Calculations on TiRhZn (space group P4mm, #99) with HISS yield a density of states within about 0.2 eV of the Fermi level of 0.182 states/eV per atom.

With r2SCAN+SOC, we obtain for L12 TaRh3 (space group Pm-3m) a density of states within about 0.2 eV of the Fermi level of 0.491 states/eV per atom and a mean Fermi velocity of 5.542 10⁵ m/s.

With HSE, we obtain for HfCo2In (space group Fm-3m, #225) a density of states within about 0.2 eV of the Fermi level of 0.407 states/eV per atom, a spin polarisation near the Fermi level of -45.03 % and a largest spin moment on one atom of 1.840 μB.

Calculations on ordered Ba0.5Sr0.5Cu2 (space group P6/mmm, #191) with HSE yield a density of states within about 0.2 eV of the Fermi level of 0.320 states/eV per atom.

Calculations on ordered W0.625Mo0.375 (space group Im-3m, #229) (at the lattice parameters of Ta5Mo3) with DFT-LDA yield a density of states within about 0.2 eV of the Fermi level of 0.513 states/eV per atom.

Calculations on VGe (space group P2_13, #198) with LDA+SOC yield a density of states within about 0.2 eV of the Fermi level of 0.552 states/eV per atom.

With r2SCAN+SOC, we obtain for PdInSn (space group Cmmm, #65) a density of states within about 0.2 eV of the Fermi level of 0.357 states/eV per atom.

Calculations on MnRh2 (space group C2/m, #12) (at the lattice parameters of MnPd2) with HSE yield a density of states within about 0.2 eV of the Fermi level of 0.609 states/eV per atom, a spin polarisation near the Fermi level of -0.11 % and a largest spin moment on one atom of 4.385 μB.